{"compound": "*CH₂NH₂ → *CHNH₂ + *H on the Ni/Si-terminated NiSi(111) facet", "method": "harmonic transition-state theory on RPBE//rev-vdW-DF2", "log10(kf/s⁻¹) at 200 °C": 2.0, "log10(kf/s⁻¹) at 300 °C": 4.1, "log10(kf/s⁻¹) at 400 °C": 5.6, "log10 of the reverse rate coefficient in s⁻¹ per surface site at 300 °C, for unit coverages of the reacting species": 3.2}
{"compound": "surface reaction AlH₂(N(CH₃)₃)(ads) → AlH₂(ads) + N(CH₃)₃(ads) on Co(0001)", "method": "harmonic transition-state theory on RPBE//rev-vdW-DF2", "remark": "only an estimate, as no saddle converged; a reactant or product has no intact minimum; further bonds break past the saddle", "log10(kf/s⁻¹) at 200 °C": -4.4, "log10(kf/s⁻¹) at 300 °C": -1.3, "log10(kf/s⁻¹) at 400 °C": 0.8}
{"compound": "the reaction HCN* → CH* + N* on Si-terminated tetragonal WSi2(112)", "method": "harmonic transition-state theory on RPBE//rev-vdW-DF2", "remark": "the surface itself rearranges", "log10(kf/s⁻¹) at 200 °C": 3.6, "log10(kf/s⁻¹) at 300 °C": 5.3, "log10(kf/s⁻¹) at 400 °C": 6.5, "log10 of the reverse rate coefficient in s⁻¹ per surface site at 300 °C, for unit coverages of the reacting species": -3.5, "log10 of the reactive uptake coefficient per gas-surface collision at T = 300 °C": -5.4}
{"compound": "the reaction Al(N(CH3)2)2(EtCp)* → Al(N(CH3)2)(EtCp)* + N(CH3)2* on Al/Ni-terminated NiAl(110)", "method": "harmonic transition-state theory on rev-vdW-DF2", "remark": "this method missed its lab check on barriers", "log10(kf/s⁻¹) at 200 °C": 6.9, "log10(kf/s⁻¹) at 300 °C": 8.1, "log10(kf/s⁻¹) at 400 °C": 8.9, "log10 of the reverse rate coefficient in s⁻¹ per surface site at 300 °C, for unit coverages of the reacting species": 7.4, "log10 of the reactive uptake coefficient per gas-surface collision at T = 300 °C": 0.0}
{"compound": "elementary step CHOH* + * → COH* + H* on Mo(111)", "method": "harmonic transition-state theory on rev-vdW-DF2", "remark": "this method missed its lab check on barriers", "log10(kf/s⁻¹) at 200 °C": 10.6, "log10(kf/s⁻¹) at 300 °C": 11.0, "log10(kf/s⁻¹) at 400 °C": 11.4, "log10 of the reverse rate coefficient in s⁻¹ per surface site at 300 °C, for unit coverages of the reacting species": 5.5}
{"compound": "scission of SiHN(CH₃)₂* into SiN(CH₃)₂* and H* on the (011) face of IrSi terminated by Si (axes b < a < c)", "method": "harmonic transition-state theory on RPBE//rev-vdW-DF2", "remark": "the saddle has no imaginary mode on a rigid slab", "log10(kf/s⁻¹) at 200 °C": 6.5, "log10(kf/s⁻¹) at 300 °C": 7.8, "log10(kf/s⁻¹) at 400 °C": 8.8, "log10 of the reverse rate coefficient in s⁻¹ per surface site at 300 °C, for unit coverages of the reacting species": 11.2}
{"compound": "the reaction SiCl2SiCl3* → SiCl3* + SiCl2* on Si-terminated PtSi(011) (axes b < a < c)", "method": "harmonic transition-state theory on r2SCAN+rVV10//rev-vdW-DF2", "remark": "the same calculation in rev-vdW-DF2 missed its lab check on barriers; the saddle is mainly another motion than the bond's breaking; further bonds break past the saddle", "log10(kf/s⁻¹) at 200 °C": 3.9, "log10(kf/s⁻¹) at 300 °C": 5.4, "log10(kf/s⁻¹) at 400 °C": 6.4, "log10 of the reverse rate coefficient in s⁻¹ per surface site at 300 °C, for unit coverages of the reacting species": 0.6}
{"compound": "elementary step (CH₃)₂NNH₂* + * → CH₃N(CH₂)NH₂* + H* on Rh(111)", "method": "harmonic transition-state theory on r2SCAN+rVV10//rev-vdW-DF2", "remark": "the same calculation in rev-vdW-DF2 missed its lab check on barriers; the slab's lower magnetic state isn't used", "log10(kf/s⁻¹) at 200 °C": 6.8, "log10(kf/s⁻¹) at 300 °C": 7.8, "log10(kf/s⁻¹) at 400 °C": 8.5, "log10 of the reverse rate coefficient in s⁻¹ per surface site at 300 °C, for unit coverages of the reacting species": 4.3, "log10 of the reactive uptake coefficient per gas-surface collision at T = 300 °C": 0.0}
{"compound": "the reaction Ru(EtCp)* + H* → Ru* + EtCpH* on Ru(10-11)", "system": "EtCpH: 1-ethylcyclopentadiene", "method": "harmonic transition-state theory on r2SCAN+rVV10//rev-vdW-DF2", "remark": "the same calculation in rev-vdW-DF2 missed its lab check on barriers; the saddle is only one stage's, and another may be higher; DFT didn't follow the whole path", "log10 of the site-normalized forward rate constant in s⁻¹ at unit coverages, 200 °C": -14.0, "log10 of the site-normalized forward rate constant in s⁻¹ at unit coverages, 300 °C": -9.5, "log10 of the site-normalized forward rate constant in s⁻¹ at unit coverages, 400 °C": -6.4, "log10 of the reverse rate coefficient in s⁻¹ per surface site at 300 °C, for unit coverages of the reacting species": -3.7}
{"compound": "the reaction CHOH* → HCO* + H* on Al-terminated γ-TiAl(110)", "method": "harmonic transition-state theory on rev-vdW-DF2", "remark": "this method missed its lab check on barriers", "log10(kf/s⁻¹) at 200 °C": 10.1, "log10(kf/s⁻¹) at 300 °C": 10.6, "log10(kf/s⁻¹) at 400 °C": 10.9, "log10 of the reverse rate coefficient in s⁻¹ per surface site at 300 °C, for unit coverages of the reacting species": -1.4}
{"compound": "*CH₃CH → *CH₃C + *H on the Al/Sc-terminated Al₃Sc(111) facet", "method": "harmonic transition-state theory on r2SCAN+rVV10//rev-vdW-DF2", "remark": "the same calculation in rev-vdW-DF2 missed its lab check on barriers", "log10(kf/s⁻¹) at 200 °C": 0.0, "log10(kf/s⁻¹) at 300 °C": 2.4, "log10(kf/s⁻¹) at 400 °C": 4.1, "log10 of the reverse rate coefficient in s⁻¹ per surface site at 300 °C, for unit coverages of the reacting species": 6.7}
{"compound": "reaction SiC* → C* + Si* on Ni-terminated δ-Ni2Si(100) (axes b < a < c)", "method": "harmonic transition-state theory on RPBE//rev-vdW-DF2", "remark": "the surface itself rearranges", "log10(kf/s⁻¹) at 200 °C": 9.1, "log10(kf/s⁻¹) at 300 °C": 9.8, "log10(kf/s⁻¹) at 400 °C": 10.2, "log10 of the reverse rate coefficient in s⁻¹ per surface site at 300 °C, for unit coverages of the reacting species": 8.6}
{"compound": "reaction Al(dmap)(CH3)* → Al(CH3)* + dmap* on Cu(111)", "system": "dmap: 1-dimethylamino-2-propoxide", "method": "harmonic transition-state theory on optB88-vdW//rev-vdW-DF2", "remark": "the same calculation in rev-vdW-DF2 missed its lab check on barriers; the saddle has no imaginary mode on a rigid slab; DFT didn't follow the whole path", "log10(kf/s⁻¹) at 200 °C": -3.8, "log10(kf/s⁻¹) at 300 °C": -1.0, "log10(kf/s⁻¹) at 400 °C": 1.1, "log10 of the reverse rate coefficient in s⁻¹ per surface site at 300 °C, for unit coverages of the reacting species": 7.8}
{"compound": "the reaction cyclo[CH2CH2CH2CH2CH2CH2CHCH]* → cyclo[CH2CH2CH2CHCH2CH2CHCH]* + H* on Al/Ir-terminated IrAl(110)", "method": "harmonic transition-state theory on r2SCAN+rVV10//rev-vdW-DF2", "remark": "the same calculation in rev-vdW-DF2 missed its lab check on barriers", "log10(kf/s⁻¹) at 200 °C": 1.2, "log10(kf/s⁻¹) at 300 °C": 3.2, "log10(kf/s⁻¹) at 400 °C": 4.6, "log10 of the reverse rate coefficient in s⁻¹ per surface site at 300 °C, for unit coverages of the reacting species": 5.3, "log10 of the reactive uptake coefficient per gas-surface collision at T = 300 °C": -0.1}
{"compound": "CH₂NH₂(a) → CH₂(a) + NH₂(a) at the Si-terminated CoSi₂(111) surface", "method": "harmonic transition-state theory on RPBE//rev-vdW-DF2", "log10(kf/s⁻¹) at 200 °C": 7.7, "log10(kf/s⁻¹) at 300 °C": 8.8, "log10(kf/s⁻¹) at 400 °C": 9.5, "log10 of the reverse rate coefficient in s⁻¹ per surface site at 300 °C, for unit coverages of the reacting species": 0.7}
{"compound": "elementary step CH₂N* + * → HCN* + H* on Ni(111)", "method": "harmonic transition-state theory on RPBE//rev-vdW-DF2", "log10(kf/s⁻¹) at 200 °C": 4.4, "log10(kf/s⁻¹) at 300 °C": 5.9, "log10(kf/s⁻¹) at 400 °C": 7.1, "log10 of the reverse rate coefficient in s⁻¹ per surface site at 300 °C, for unit coverages of the reacting species": 5.0}